WC-type NbN, (11-20) facet, 5.9 Å slab by PBE -> DOS within ~0.2 eV of E<sub>F</sub> 0.617 states/eV per atom
TaSSe [P2<sub>1</sub>/m, no. 11], two-dimensional (2D) nanosheet, 5-layer by rev-vdW-DF2 -> DOS within ~0.2 eV of E<sub>F</sub> 0.476 states/eV per atom
CoPdGeSi [P4mm, no. 99], (110) facet, 7.0 Å slab by PBE -> DOS within ~0.2 eV of E<sub>F</sub> 0.673 states/eV per atom
TiNbGe<sub>4</sub> [F222, no. 22], (110) facet, 6.6 Å slab by PBE -> DOS within ~0.2 eV of E<sub>F</sub> 0.571 states/eV per atom
V<sub>2</sub>N<sub>3</sub> [P-3m1, no. 164], (10-10) facet, 9.6 Å slab by r²SCAN -> DOS within ~0.2 eV of E<sub>F</sub> 0.365 states/eV per atom
Ni<sub>2</sub>In<sub>3</sub>, slab cut parallel to the (0001) plane, ~10 Å thick, outermost In replaced by Au by PBE -> DOS within ~0.2 eV of E<sub>F</sub> 0.539 states/eV per atom
ThCr2Si2-type SrCo<sub>2</sub>P<sub>2</sub>, (101) facet, 3.5 Å slab by PBE (remark: doubtful) -> DOS within ~0.2 eV of E<sub>F</sub> 0.659 states/eV per atom, DOS spin polarization near E<sub>F</sub> -46.00 %
CeAgCuGe<sub>2</sub> [I-4m2, no. 119] by PBE+D3 -> DOS within ~0.2 eV of E<sub>F</sub> 0.239 states/eV per atom, DOS spin polarization near E<sub>F</sub> -1.08 %, largest on-site spin moment 1.027 μB
BaNi<sub>2</sub>As<sub>2</sub> [C2/m, no. 12], (001) facet, 4.0 Å slab by PBEsol -> DOS within ~0.2 eV of E<sub>F</sub> 0.622 states/eV per atom
NiCu<sub>2</sub> [Immm, no. 71], (100) facet, 5.0 Å slab by r²SCAN -> DOS within ~0.2 eV of E<sub>F</sub> 1.051 states/eV per atom
TiTaAlC [P-3m1, no. 164], (11-20) facet, 7.7 Å slab by r²SCAN -> DOS within ~0.2 eV of E<sub>F</sub> 0.539 states/eV per atom
Ag<sub>3</sub>In, slab cut parallel to the (111) plane, slab thickness of about 10 Å by PBEsol (remark: doubtful) -> DOS within ~0.2 eV of E<sub>F</sub> 0.401 states/eV per atom
TiIrSi<sub>2</sub> [P2<sub>1</sub>/m, no. 11], (001) facet, 12.0 Å slab by r2SCAN+rVV10 -> DOS within ~0.2 eV of E<sub>F</sub> 0.507 states/eV per atom
Li<sub>5</sub>Mg [P-62m, no. 189], (10-10) facet, 9.1 Å slab by RPBE -> DOS within ~0.2 eV of E<sub>F</sub> 0.532 states/eV per atom
rhombohedral Sb [R-3m] by PBE (remark: doubtful) -> DOS within ~0.2 eV of E<sub>F</sub> 0.067 states/eV per atom
YCI [C2/m, no. 12], two-dimensional (2D) nanosheet, 2-layer by r2SCAN+rVV10 -> DOS within ~0.2 eV of E<sub>F</sub> 0.299 states/eV per atom
Cr<sub>3</sub>GeN [P-42<sub>1</sub>m, no. 113], (100) facet, 7.9 Å slab by LDA (remark: doubtful: the average over energy may be far from the value at the Fermi level itself, and can even change the other way) -> DOS within ~0.2 eV of E<sub>F</sub> 1.011 states/eV per atom
Au [Fm-3m], (111) surface, 14.1 Å film by PBE+SOC -> DOS within ~0.2 eV of E<sub>F</sub> 0.303 states/eV per atom
WP, (100) film, about 11 Å thick, with N for the outermost P by revPBE -> DOS within ~0.2 eV of E<sub>F</sub> 0.602 states/eV per atom
TiGaSb [Fdd2, no. 43], (100) facet, 6.7 Å slab by LDA -> DOS within ~0.2 eV of E<sub>F</sub> 0.979 states/eV per atom
PdNiGe<sub>2</sub> [Pmn2<sub>1</sub>, no. 31], (100) facet, 3.5 Å slab by PBEsol -> DOS within ~0.2 eV of E<sub>F</sub> 0.578 states/eV per atom
MgCuSn [F-43m], (110) surface, 11.0 Å film by LDA (remark: doubtful) -> DOS within ~0.2 eV of E<sub>F</sub> 0.326 states/eV per atom
In, (001) film, about 9 Å thick, with Al for the outermost In by r²SCAN (remark: doubtful) -> DOS within ~0.2 eV of E<sub>F</sub> 0.347 states/eV per atom
MnBiInTe<sub>4</sub> [R3m, no. 160], two-dimensional (2D) nanosheet, 2-layer by PBE+D3(BJ) -> DOS within ~0.2 eV of E<sub>F</sub> 0.353 states/eV per atom, DOS spin polarization near E<sub>F</sub> 21.23 %, largest on-site spin moment 4.095 μB